Simulation summary

| Compound | Symmetry | Theory | Result |
|---|---|---|---|
| Rb2Au3TlSb2 | R-3m | r2SCAN+rVV10, averaged at 300 K | average effective mass of holes 0.77 m₀ |
| ScSeBr | Cmcm | a calculation of effective masses (r2SCAN on HSE06+D3's structure, without spin-orbit coupling) | average effective mass of holes 0.57 m₀; electron density-of-states effective mass 2.75 m₀; effective electron mass mn* in the direction of lowest mass 0.96 m₀; m*e along the heaviest axis 7.00 m₀; energy separation to the next conduction band at the CBM 0.12 eV; hole DOS mass 1.19 m₀ |
| NaSH | Imm2 | r2SCAN+rVV10, averaged at 300 K | average effective mass of holes 1.45 m₀ |
| InZrS₃Cl | P2₁/m | r2SCAN+rVV10, averaged at 300 K | average effective mass of holes 0.75 m₀ |